Relaxed structures from a DFT study of these cases:
- tetraisopropoxohafnium adsorbed on a full inhibitor layer of butanethiol (bound by BuSH → C4H9S* + ½ H2; 6.1 per nm²) on bare W(110)
- the reaction Hf(OiPr)4 → C12H27HfO4* + H* (by C-H scission; Hf(OiPr)4 = tetraisopropoxohafnium) at a full inhibitor layer of butanethiol (bound by BuSH → C4H9S* + ½ H2; 6.1 per nm²) on bare W(110)
- the reaction Hf(OiPr)4 → Hf(OiPr)3* + OiPr* (Hf(OiPr)4 = tetraisopropoxohafnium) at a full inhibitor layer of butanethiol (bound by BuSH → C4H9S* + ½ H2; 6.1 per nm²) on bare W(110)
- the reaction [C4H9S]* + Hf(OiPr)4 → OiPr* + [C4H9S]Hf(OiPr)3 (Hf(OiPr)4 = tetraisopropoxohafnium) at a full inhibitor layer of butanethiol (bound by BuSH → C4H9S* + ½ H2; 6.1 per nm²) on bare W(110)
- tetraisopropoxohafnium adsorbed on a full inhibitor layer of butanethiol (bound by BuSH → C4H9S* + ½ H2; 6.1 per nm²), less one molecule per cell, on bare W(110)
- the reaction Hf(OiPr)4 → C12H27HfO4* + H* (by C-H scission; Hf(OiPr)4 = tetraisopropoxohafnium) at a full inhibitor layer of butanethiol (bound by BuSH → C4H9S* + ½ H2; 6.1 per nm²), less one molecule per cell, on bare W(110)
- the reaction Hf(OiPr)4 → Hf(OiPr)3* + OiPr* (Hf(OiPr)4 = tetraisopropoxohafnium) at a full inhibitor layer of butanethiol (bound by BuSH → C4H9S* + ½ H2; 6.1 per nm²), less one molecule per cell, on bare W(110)
- the reaction [C4H9S]* + Hf(OiPr)4 → OiPr* + [C4H9S]Hf(OiPr)3 (Hf(OiPr)4 = tetraisopropoxohafnium) at a full inhibitor layer of butanethiol (bound by BuSH → C4H9S* + ½ H2; 6.1 per nm²), less one molecule per cell, on bare W(110)

They can include metastable forms and reference structures, such as a clean host or a free molecule. Learned potentials proposed many of the starting structures, and made any amorphous part.

A slab (C44H100HfO4S8W84), relaxed in r2SCAN+rVV10 with the first 42 atoms held:
241
Lattice="12.9382 0 0 -5.9863 11.47 0 0 0 35" pbc="T T F"
W 3.862 0.273 6
W 11.586 0.819 6
W 6.373 1.365 6
W 1.159 1.912 6
W 8.883 2.458 6
W 3.669 3.004 6
W -1.545 3.55 6
W 6.179 4.096 6
W 0.965 4.643 6
W 8.69 5.189 6
W 3.476 5.735 6
W -1.738 6.281 6
W 5.986 6.827 6
W 0.772 7.374 6
W 8.497 7.92 6
W 3.283 8.466 6
W -1.931 9.012 6
W 5.793 9.558 6
W 0.579 10.104 6
W -4.635 10.651 6
W 3.09 11.197 6
W 0 0 8.235
W 7.724 0.546 8.235
W 2.51 1.092 8.235
W 10.235 1.639 8.235
W 5.021 2.185 8.235
W -0.193 2.731 8.235
W 7.531 3.277 8.235
W 2.317 3.823 8.235
W 10.042 4.37 8.235
W 4.828 4.916 8.235
W -0.386 5.462 8.235
W 7.338 6.008 8.235
W 2.124 6.554 8.235
W -3.09 7.101 8.235
W 4.635 7.647 8.235
W -0.579 8.193 8.235
W 7.145 8.739 8.235
W 1.931 9.285 8.235
W -3.283 9.832 8.235
W 4.441 10.378 8.235
W -0.772 10.924 8.235
W 3.858 0.274 10.456
W 11.586 0.813 10.487
W 6.376 1.356 10.459
W 1.168 1.914 10.489
W 8.882 2.465 10.464
W 3.682 3.002 10.458
W -1.548 3.558 10.489
W 6.171 4.102 10.461
W 0.959 4.628 10.477
W 8.692 5.186 10.454
W 3.466 5.727 10.497
W -1.746 6.293 10.454
W 5.982 6.826 10.466
W 0.771 7.36 10.496
W 8.487 7.92 10.46
W 3.278 8.458 10.453
W -1.923 9.008 10.46
W 5.799 9.566 10.485
W 0.579 10.1 10.466
W -4.627 10.654 10.465
W 3.094 11.206 10.486
W 7.711 0.553 12.616
W 2.51 1.083 12.627
W 5.019 2.17 12.643
W -0.227 2.68 12.606
W 7.511 3.27 12.642
W 10.03 4.369 12.618
W 4.826 4.929 12.648
W 2.163 6.618 12.614
W -3.103 7.094 12.639
W -0.565 8.199 12.648
W 7.157 8.735 12.617
W -3.283 9.815 12.649
W 4.41 10.328 12.623
W -0.783 10.916 12.649
W 7.336 5.997 12.651
W 4.631 7.625 12.69
W 1.913 9.273 12.69
W 10.205 1.628 12.776
W 2.339 3.801 12.772
W -0.416 5.47 12.765
W 6.953 11.444 12.765
S 0.579 4.021 14.409
S 11.179 0.133 14.5
S 9.061 3.129 14.536
S 4.115 3.457 14.521
S -1.527 6.876 14.501
S 6.379 7.278 14.491
S 0.795 10.656 14.492
S -4.082 11.123 14.566
H 3.883 0.42 15.727
H 6.651 1.255 15.713
H 8.273 8.105 15.712
H 5.835 4.598 15.778
H 8.934 5.21 15.758
H -0.984 8.862 15.791
C 7.178 0.322 15.937
H 8.252 0.52 15.907
C 7.206 8.133 15.949
H 4.622 8.989 15.883
H 6.881 9.175 15.94
H 3.142 9.883 15.894
C 2.823 0.452 15.996
H 2.51 1.499 16.022
C 9.433 4.262 15.985
C 4.781 4.406 15.998
H 10.513 4.429 15.985
H 4.245 5.359 16.01
C -0.966 7.796 16.035
H 0.072 7.488 16.189
C 0.563 4.136 16.255
C 4.881 11.083 16.277
C 4.102 9.794 16.412
H 0.495 2.006 16.542
H 1.605 4.294 16.549
H -0.012 5.036 16.488
H -1.072 2.777 16.554
H 10.347 0.465 16.726
H 5.878 11.022 16.724
C -0.036 2.899 16.891
H -2.881 7.859 16.955
H 5.107 2.635 17.159
H 7.856 3.449 17.182
H 7.232 6.394 17.203
C 6.852 7.422 17.239
C -1.89 7.46 17.189
H -0.338 11.03 17.23
C 0.752 11.158 17.24
H 9.381 2.606 17.344
C 4.587 3.596 17.264
C 8.94 3.608 17.258
H -2.012 6.374 17.267
H 5.762 7.335 17.314
H 1.173 10.149 17.319
H -3.041 10.191 17.262
C -3.482 11.195 17.289
H 3.526 3.35 17.391
H -4.567 11.044 17.365
H 3.603 7.282 17.475
H 2.11 8.202 17.498
C 3.876 9.399 17.87
C 3.085 8.101 17.981
H 4.061 0.681 18.434
H 8.237 0.656 18.441
H 6.716 1.507 18.386
C 0.021 2.982 18.413
H 6.14 4.592 18.376
H 0.45 6.849 18.433
H -1.003 9.022 18.386
H 7.09 9.185 18.447
H 4.84 9.296 18.38
H 3.345 10.202 18.394
C 2.988 0.478 18.525
C 7.151 0.505 18.459
C 5.086 4.322 18.51
C 9.257 4.394 18.526
H 8.827 5.401 18.457
C -1.389 8.006 18.528
C 7.38 8.128 18.485
H 8.475 8.121 18.481
H 2.502 1.459 18.551
H 10.341 4.536 18.604
H 4.546 5.269 18.617
H 1.066 3.095 18.726
H -0.098 0.846 18.768
H 11.286 1.674 18.809
H -0.486 3.892 18.752
H 2.918 7.808 19.021
C -0.598 1.766 19.084
C -0.325 7.116 19.156
H -2.234 8.094 19.22
H -0.772 6.191 19.531
H 5.499 2.563 19.723
H 7.666 3.538 19.728
C 4.919 3.488 19.774
C 8.748 3.682 19.771
H 5.764 7.52 19.798
C 6.858 7.502 19.772
H -2.766 10.238 19.838
C -3.277 11.203 19.824
H -0.324 11.174 19.823
C 0.759 11.315 19.769
H 9.209 2.695 19.863
H 3.875 3.204 19.916
H 7.171 6.458 19.863
H 1.224 10.33 19.867
H -4.347 11.013 19.947
H 0.172 7.601 19.998
H -0.536 1.833 20.172
H 1.435 5.284 20.176
H 7.046 0.445 20.632
H 10.194 0.554 20.557
H 3.048 0.302 20.694
H 5.244 4.035 20.662
H 8.986 4.236 20.679
H 7.223 8.037 20.651
H 1.89 2.962 20.857
H 3.052 5.211 20.896
H -3.448 6.683 20.888
C 1.986 5.096 21.098
C 10.059 0.218 21.586
C 1.671 3.709 21.635
H -1.503 8.059 21.618
H 3.4 10.829 21.58
H 1.69 5.849 21.834
O 0.3 3.617 21.927
C -3.082 6.619 21.924
H 8.559 1.691 22.009
O -2.182 5.539 21.992
H 5.045 11.371 21.971
H -3.033 8.769 22.162
C -2.363 7.913 22.272
C 9.501 1.337 22.452
O 10.397 2.42 22.47
H 3.555 3.379 22.645
H 8.159 5.443 22.571
Hf -1.408 3.944 22.752
H 7.962 7.184 22.822
C 2.486 3.371 22.872
C 8.678 6.361 22.852
H 2.217 2.382 23.246
H -2.011 7.876 23.306
H 2.292 4.104 23.659
H 8.504 0.058 23.885
C 9.229 0.874 23.874
H 9.039 6.256 23.88
H 10.155 0.522 24.335
H 8.837 1.696 24.475
O -1.194 4.234 24.63
H 1.003 5.027 25.869
H 0.861 3.269 26.029
C -1.026 4.307 26.023
H 11.473 2.227 26.368
H 10.054 3.284 26.425
C 0.453 4.226 26.364
H -1.413 5.28 26.356
C 11.108 3.204 26.692
H 0.608 4.312 27.441
H 11.196 3.265 27.779

A slab (C44H100HfO4S8W84), relaxed in r2SCAN+rVV10 with the first 42 atoms held:
241
Lattice="12.9382 0 0 -5.9863 11.47 0 0 0 35" pbc="T T F"
W 3.862 0.273 6
W 11.586 0.819 6
W 6.373 1.365 6
W 1.159 1.912 6
W 8.883 2.458 6
W 3.669 3.004 6
W -1.545 3.55 6
W 6.179 4.096 6
W 0.965 4.643 6
W 8.69 5.189 6
W 3.476 5.735 6
W -1.738 6.281 6
W 5.986 6.827 6
W 0.772 7.374 6
W 8.497 7.92 6
W 3.283 8.466 6
W -1.931 9.012 6
W 5.793 9.558 6
W 0.579 10.104 6
W -4.635 10.651 6
W 3.09 11.197 6
W 0 0 8.235
W 7.724 0.546 8.235
W 2.51 1.092 8.235
W 10.235 1.639 8.235
W 5.021 2.185 8.235
W -0.193 2.731 8.235
W 7.531 3.277 8.235
W 2.317 3.823 8.235
W 10.042 4.37 8.235
W 4.828 4.916 8.235
W -0.386 5.462 8.235
W 7.338 6.008 8.235
W 2.124 6.554 8.235
W -3.09 7.101 8.235
W 4.635 7.647 8.235
W -0.579 8.193 8.235
W 7.145 8.739 8.235
W 1.931 9.285 8.235
W -3.283 9.832 8.235
W 4.441 10.378 8.235
W -0.772 10.924 8.235
W 3.857 0.275 10.45
W 6.379 1.355 10.45
W 8.868 2.474 10.434
W 8.486 7.919 10.446
W -1.926 9.003 10.449
W -4.627 10.645 10.444
W 11.573 0.821 10.466
W 1.158 1.904 10.488
W 3.67 3.006 10.469
W -1.534 3.566 10.479
W 6.169 4.095 10.46
W 0.977 4.656 10.526
W 8.69 5.185 10.454
W 3.468 5.729 10.517
W -1.74 6.288 10.462
W 5.979 6.823 10.474
W 0.775 7.359 10.51
W 3.277 8.437 10.487
W 5.795 9.573 10.483
W 0.58 10.088 10.462
W 3.089 11.194 10.475
W 7.723 0.569 12.594
W 2.525 1.083 12.628
W 10.202 1.635 12.631
W 5.023 2.163 12.638
W -0.23 2.682 12.63
W 4.849 4.871 12.647
W 7.329 6.008 12.647
W -3.102 7.091 12.625
W -0.577 8.193 12.625
W 7.154 8.724 12.614
W -3.277 9.817 12.617
W 4.415 10.314 12.631
W -0.792 10.917 12.634
W 7.538 3.274 12.655
W 2.309 3.778 12.731
W 10.031 4.36 12.652
W 4.647 7.624 12.705
W 1.899 9.266 12.692
W -0.4 5.46 12.752
W -5.958 11.438 12.754
W 2.154 6.666 12.966
H 3.891 6.276 13.775
S 11.203 0.351 14.376
S 0.799 10.603 14.433
S 4.122 3.392 14.526
S 0.419 3.977 14.502
S -1.593 6.976 14.523
S 6.449 7.346 14.518
S -4.216 11.054 14.492
S 8.979 3.393 14.662
C 1.98 6.573 15.317
H 7.469 1.279 15.383
H 2.127 5.493 15.424
H 0.926 6.76 15.544
H -1.886 9.096 15.645
H 3.158 9.166 15.629
H 3.549 0.55 15.744
C 7.328 0.28 15.806
H 5.002 5.327 15.77
H 8.059 5.338 15.799
H 8.359 7.943 15.823
H -0.222 8.506 15.85
C 2.477 0.525 15.945
H 2.096 1.548 15.893
H 6.049 3.895 15.864
C 5.017 4.25 15.943
H 9.826 5.31 15.86
C -1.274 8.225 15.896
H 7.15 9.234 15.865
H -1.358 3.486 16.009
C 8.927 4.705 15.99
C 7.296 8.157 15.971
H 2.304 11.36 16.132
C 11.408 0.767 16.169
C -0.429 4.038 16.154
H -0.488 1.074 16.26
H 10.758 1.634 16.307
H -0.668 5.094 16.275
H 3.854 6.893 16.319
H 5.318 0.557 16.423
C 2.807 7.199 16.438
C 2.749 8.7 16.53
H 1.714 9.029 16.656
C 6.27 0.282 16.885
H 5.58 10.2 16.855
H 3.989 10.901 16.996
H 0.76 2.509 17.093
H -3.586 10.222 17.143
C 5.049 11.121 17.112
C 4.335 3.854 17.232
H 3.293 4.184 17.199
H -2.695 7.278 17.178
C -1.642 7.575 17.206
C -3.855 11.281 17.236
H 4.316 2.76 17.303
H 9.572 3.173 17.347
C 0.4 3.521 17.305
C 8.896 4.035 17.35
H 6.885 6.543 17.328
H -1.066 6.65 17.322
C 6.776 7.633 17.293
H 0.161 10.738 17.289
H 1.282 4.155 17.433
H 5.7 7.832 17.383
H 3.324 9.034 17.399
H -4.941 11.299 17.381
H 7.899 3.628 17.533
H 6.6 2.27 17.586
O 2.401 6.709 17.767
H 8.756 1.206 18.009
C 6.595 1.262 18.004
H 3.907 0.323 18.326
H -2.606 5.265 18.345
H 8.595 8.191 18.296
H -1.912 9.387 18.348
H -1.385 3.039 18.398
H 8.705 5.883 18.418
C -1.376 8.436 18.431
C 2.824 0.413 18.455
H 2.614 1.487 18.5
H 6.068 4.235 18.467
C 4.99 4.434 18.478
C 9.292 4.965 18.485
H 4.881 5.524 18.477
C 7.516 8.268 18.467
H -0.313 8.691 18.471
H 7.301 9.341 18.486
C 11.316 0.037 18.558
C -0.411 3.498 18.598
H 12.393 0.176 18.685
C 7.926 0.962 18.672
H 5.792 1.249 18.745
H 10.863 1.011 18.77
H -0.605 4.523 18.926
H 2.012 11.369 18.911
H 0.535 1.725 19.38
H 5.263 9.502 19.387
H 3.744 10.376 19.515
H 8.061 1.53 19.595
C 4.829 10.487 19.563
H -0.022 10.77 19.622
C 0.302 2.738 19.7
C 4.374 3.851 19.74
Hf 2.223 7.08 19.681
H -2.845 7.484 19.721
C -1.774 7.696 19.7
H 4.463 2.761 19.752
H 3.307 4.09 19.801
H -1.247 6.741 19.76
C 7.152 7.644 19.805
H -3.306 10.163 19.78
C -3.574 11.222 19.766
C 9.123 4.341 19.862
H 7.478 6.603 19.859
H -4.654 11.282 19.924
H 1.236 3.234 19.962
H 9.727 3.434 19.958
H 8.081 4.064 20.047
H 6.072 7.64 19.958
O 1.482 8.78 20.231
O 1.099 5.734 20.545
H 2.898 0.233 20.618
H -0.308 2.667 20.604
H 4.851 4.245 20.634
H 7.617 8.182 20.636
H -1.524 8.258 20.6
H 5.088 10.786 20.58
H 9.433 5.03 20.652
O 3.877 6.989 20.718
C -0.007 10.637 20.7
H -0.928 10.133 20.993
C 1.216 9.84 21.131
H 2.089 10.508 21.111
H 5.987 0.154 21.169
H -0.959 4.506 21.666
C 0.879 5.593 21.947
H -1.19 6.237 21.934
H 6.15 6.274 21.918
H 5.585 8.792 21.912
H 3.894 9.294 21.983
C 4.188 7.156 22.098
H 1.394 3.499 22.157
H 2.777 4.599 22.207
C -0.598 5.37 22.226
H 1.177 6.527 22.449
C 4.622 8.586 22.378
C 1.738 4.471 22.511
H 4.908 5.141 22.474
C 5.259 6.17 22.539
C 1.029 9.317 22.547
H 0.168 8.644 22.581
H 3.28 6.952 22.689
H 1.909 8.779 22.898
H 0.84 10.147 23.232
H -0.759 5.186 23.29
H 4.716 8.748 23.454
H 1.693 4.476 23.602
H 5.535 6.365 23.577
